Simulation summary

* Si2Cl6 adsorbed on bare bixbyite Y2O3(111), coverage 0.52 per nm², reacted: split into Si2Cl4 (on O) and 2 × Cl (on Y), 2 Si-Cl bonds opened: HSE06-D3//r2SCAN+rVV10 (remark: not checked against measurements; other products may be lower) energy of reactive adsorption from the gas phase, negative for exothermic adsorption -7.78 eV
* amorphous Ga-Zn oxide (Ga:Zn = 1:5), Zn atom (bonded to 4 O; 3.97 Å from the defect) at an O vacancy holding two H (charge 0; as two H on metals; the missing O was bonded to 4 Zn; nearest metals Zn at 1.7 Å, Zn at 1.8 Å, Zn at 2.8 Å, Zn at 2.9 Å and Zn at 3.7 Å): LAK on r2SCAN geometries (remark: such values missed their lab check; a learned potential made the glass) ⁶⁷Zn C_Q 8.5 MHz
* gas-phase ion-pair formation e⁻ + GaH3(OMe2) → GaH2(OMe2)⁺ + H⁻ + e⁻: ωB97M-V//ωB97X-D3(BJ) (remark: not checked against measurements) thermochemical threshold at 0 K 8.19 eV
* one Al atom on free-standing monolayer h-BN with a 21.8° tilt boundary of pentagons and heptagons, with N-N bonds: r2SCAN+rVV10 (remark: this method missed its lab check; the highest hop lies on one face, not in the crossing) ETS (through-sheet penetration, free atom = 0) 0.03 eV, ΔETS for passing through the sheet (ref. bulk Al) 3.76 eV, ΔETS for passing through the sheet (ref. adatom on pristine sheet) 0.33 eV